Simulation summary

According to r2SCAN+SOC, conduction-band electrons in MgGa2Se2S2 [R-3m] has a maximum power factor divided by relaxation time at room temperature of 8.4 ×10¹⁰ W/(m K² s), a maximum power factor divided by relaxation time at 600 K of 26 ×10¹⁰ W/(m K² s) and a maximum power factor divided by relaxation time at 900 K of 48 ×10¹⁰ W/(m K² s). At the r2SCAN+SOC level, holes in Sr3Sn2O7 [Cmcm] (remark: The holes are so heavy that they may hop rather than move in bands, which the calculation assumes) shows a maximum power factor divided by relaxation time at room temperature of 13 ×10¹⁰ W/(m K² s), a maximum power factor divided by relaxation time at 600 K of 19 ×10¹⁰ W/(m K² s) and a maximum power factor divided by relaxation time at 900 K of 20 ×10¹⁰ W/(m K² s). According to r2SCAN+SOC, conduction-band electrons in Al2O3 [C2/m] has a maximum power factor divided by relaxation time at room temperature of 2.7 ×10¹⁰ W/(m K² s), a maximum power factor divided by relaxation time at 600 K of 7.6 ×10¹⁰ W/(m K² s) and a maximum power factor divided by relaxation time at 900 K of 14 ×10¹⁰ W/(m K² s). According to r2SCAN+SOC, free holes in AgIn2PSe2 [I-4m2] (remark: The undoped crystal's own electrons and holes change the coefficient by 10 μV/K or more up to 10¹⁹ per cm³ at 600 K and up to 10¹⁹ at 900 K, and the second set's often at heavier doping and lower temperature too. Those values, of which some even have their sign reversed, hang on the gap, and on giving electrons and holes the same relaxation time. r2SCAN usually makes a gap too narrow. HSE06 gives these bands a gap of 0.81 eV) has a maximum power factor divided by relaxation time at room temperature of 14 ×10¹⁰ W/(m K² s), a maximum power factor divided by relaxation time at 600 K of 40 ×10¹⁰ W/(m K² s) and a maximum power factor divided by relaxation time at 900 K of 61 ×10¹⁰ W/(m K² s).